Simulation summary

Task: estimate the scalar-relativistic ωB97M-V result for an isolated pair of neutral La atoms (lowest electronic state found, relative to the separate atoms) (remark: not checked against measurements).
Answer: potential energy of interaction with the atoms 1.4 Å apart 78.49 eV, potential energy of interaction with the atoms 1.5 Å apart 53.23 eV, potential energy of interaction with the atoms 1.6 Å apart 35.42 eV, potential energy of interaction with the atoms 1.8 Å apart 14.84 eV, potential energy of interaction with the atoms 2 Å apart 4.700 eV and potential energy of interaction with the atoms 2.2 Å apart -0.083 eV

Task: estimate the harmonic transition-state theory on RPBE//rev-vdW-DF2 result for the elementary step CH2* → CH* + H* on the Si-terminated (210) surface of TiSi (cell with b < c < a).
Answer: log10 of the forward rate constant in s⁻¹ at 200 °C 3.9, log10 of the forward rate constant in s⁻¹ at 300 °C 5.5, log10 of the forward rate constant in s⁻¹ at 400 °C 6.7 and 300 °C reverse rate constant per site at unit coverages, log10(k/s⁻¹) 7.9

Q: What does rev-vdW-DF2 give for Al_3 supported on non-terminated Ge(100) with a p(2×2) buckled-dimer structure (lowest-energy structure found, unreacted with the surface) (remark: the same calculation in r2SCAN+rVV10 missed its lab check; may include a change of the surface itself)?
A: The average adatom–adatom binding energy per atom of the cluster, isolated-adatom reference (positive = attractive) is 0.54 eV, the binding energy of one atom to the rest of the adsorbed cluster, relative to an isolated adatom (positive if bound) is 0.36 eV, the energy per atom relative to the bulk metal is 0.18 eV and the per-atom atomisation energy of the adsorbed cluster into gas-phase atoms, leaving the clean slab is 3.17 eV.

Task: estimate the r2SCAN+rVV10 result for HfCl4 adsorbed on α-cristobalite SiO2(101) with 4.9 Si-H per nm² (molecularly adsorbed at 0.61 per nm²) (remark: not checked against measurements).
Answer: adsorption energy (negative if bound) -0.39 eV